Simulation summary

## Cd6Te5Se (P31m)
SevenNet-0 (machine-learned potential) results
bulk modulus: 36 GPa

## Y2ScInN4 (Cmmm), at 8 GPa
DFT (r2SCAN) results
lowest optical phonon at the zone centre (negative if imaginary): 105.8 cm⁻¹

## SrLaAuSTe2 (Cmcm), +0.8% (001) biaxial strain
BLYP results
computed band gap: 0.81 eV

## MgYScHfO6 (R3)
vdW-DF2 results
remark: doubtful
hole mass (harmonic mean over directions): 2.954 m_e

## RuRh3 (Pmmm)
hybrid DFT (HSE06) results
density of states within about 0.2 eV of the Fermi level: 0.834 states/eV per atom

## Re3Si4 (I4/mmm), at a pressure of 8 GPa
DFT (r2SCAN) results
density of states within about 0.2 eV of the Fermi level: 0.366 states/eV per atom

## CsKTl2O2 (Cm)
MACE-MPA-0 (machine-learned potential) results
shear modulus (Hill average): 9.27 GPa
Young's modulus (Hill average): 23.50 GPa
Poisson's ratio (Hill average): 0.268
longitudinal speed of sound in a polycrystal: 2.176 km/s
transverse speed of sound in a polycrystal: 1.225 km/s
elastic Debye temperature: 134.5 K

## La4Ga2Si3Ge3 (C2)
r²SCAN+SOC results
remark: doubtful: it includes the strain energy of another functional's geometry
formation energy: -0.78 eV per atom